Simulation summary

Within LDA, a neutral vacant carbon site (next to 2 Nb, 3 Ta and 1 Ti) in tantalum niobium titanium carbide Ta3Nb2TiC6 (space group P-1, #2) (24-atom cell, from the pure elements) (remark: doubtful: it includes the strain energy of another functional's geometry) is found to have a ΔEf of 0.74 eV.
Within r2SCAN, the (10-10) face of Mg3Y3Rh2Zn intermetallic (space group P-62m, #189) (19.2 Å film) is found to have a work function Φ of 3.09 eV.